{"formula": "GaAlO3", "sg": "R3m", "xc": "PBE+D4", "volume [Å³/atom]": 9.8}
{"formula": "NaInTe2", "sg": "I4/mcm", "xc": "HSE06@PBE", "calculated smallest direct gap [eV]": 1.420}